Within DFT-PBEsol, ordered Cd0.5Zn0.5Se (P3m1) (biaxial ε∥ = -3.6%, (0001) plane) (remark: without LO-TO splitting) is found to have a top optical phonon of 219 cm⁻¹.